Calculated properties

## monoclinic hafnium dioxide, Ca replacing Hf next to H at an interstitial site, charge 0, spin 1/2, about C1 symmetry, nucleus: O with 3 Hf at 2.10 to 2.15 Å and 1 O at 2.31 Å, 2.31 Å from the atom with the most spin
PBEsol on HSE06 geometries results
remark: this charge is never the stable one
¹⁷O isotropic hyperfine coupling constant: -33.8 MHz
electron–nuclear dipolar coupling constant T for ¹⁷O (A∥ = A_iso + 2T): -50.6 MHz
¹⁷O CQ: -4.90 MHz
spin-up minus spin-down electron count in the atom's Voronoi cell: 0.326 electrons

## monoclinic zirconium oxide (space group P21/c, No. 14), Os replacing Zr, charge 0, spin 1, about C1 symmetry, nucleus: O with 1 Os at 2.05 Å and 3 Zr at 2.18 to 2.33 Å, 2.05 Å from the atom with the most spin
r2SCAN on HSE06 geometries results
remark: in a test radical the isotropic part was over 25% off the all-electron value
¹⁷O isotropic hyperfine coupling constant: -9.50 MHz
electron–nuclear dipolar coupling constant T for ¹⁷O (A∥ = A_iso + 2T): 3.66 MHz